Formula, Space group, Method, Atomic volume [Å^3/atom]
BaCdSe2, "P63/mmc, hexagonal", r²SCAN, 28.9